Computed values

Crystal & Symmetry & System & Method & Calculated maximum gap around the Fermi energy [eV] \\
\hline
HfTi3O8 & Cm & neutral O vacancy (site 5 of 8), 36-atom cell & GW (G0W0 from r2SCAN) & 2.155 \\